Within HSE06 hybrid DFT, C substituting for O near the a-Al$_{2}$O$_{3}$/a-InGaZnO$_{4}$ interface (d$_{int}$ = 1.2 Å (in a-InGaZnO$_{4}$, from interface #1)) (remark: one site in one model; one charge is only metastable; the glass itself may hold the carrier; includes a wider rearrangement of the stack; this method missed its lab check) is found to have a +4/0 trap level above the valence band edge of amorphous InGaZnO$_{4}$ of 3.04 eV, a +3/+2 trap level above the valence band edge of amorphous InGaZnO$_{4}$ of 2.66 eV and a +1/0 trap level above the valence band edge of amorphous InGaZnO$_{4}$ of 2.78 eV.

Within TASK, Al substituting for Ga together with added F near the amorphous SiO$_{2}$/amorphous InGaZnO$_{4}$ interface (structural model 2) (d$_{int}$ = 6.4 Å (in a-InGaZnO$_{4}$, from interface #1)) (remark: one site in one model; one charge is only metastable; includes a wider rearrangement of the stack; an unsure charge correction; its depth differs with its charge; the same calculation in HSE06 missed its lab check) is found to have a +3/+2 trap level above the valence band edge of amorphous InGaZnO$_{4}$ of -1.08 eV.